Calculated properties

Q: What does PBEsol give for CdFeO2 (space group P4/mmm) (P = 4.5 GPa)?
A: The magnetic moment is 0.8 μB/atom.